DFT results

Calculations on SrCaZr2O6 [Imm2] (at 20 GPa) with PBE0@PBE yield a calculated smallest valence-to-conduction band gap at the same k-point of 6.543 eV.
With PBE, we obtain for Mg₄FeIn [Cmcm] an atomic volume of 20.8 Å3/atom.